We ran rev-vdW-DF2 on AlHCp adsorbed on Al/Co-terminated CoAl(110) and found that its shortest bond from adsorbate Al to surface Co is 2.30 Å, its shortest bond from adsorbate Al to surface Al is 2.53 Å, its shortest bond from adsorbate C to surface Co is 2.07 Å, its shortest bond from adsorbate C to surface Al is 2.51 Å, its shortest bond from adsorbate H to surface Co is 1.54 Å and its Al-C bond length within the adsorbate is 2.08 Å.

We ran r²SCAN+rVV10 on an In atom (bonded to 3 C, and to N of the surface) of intact adsorbed InMe3 on NH2/NH-terminated a-Si3N4 (4.3 NH2 nm⁻², 4.3 NH nm⁻²) (θ = 0.86 nm⁻²) (remark: one small patch, and a learned potential made the glass; the surface is metastable, as it has a lower form; at best metastable, as a reacted form is lower) and found that its shortest bond length In-C is 2.19 Å, its longest bond length In-C is 2.20 Å, its bond length In-N (to the surface) is 2.38 Å and its height above the adsorbate-free surface's top heavy atom is 0.9 Å.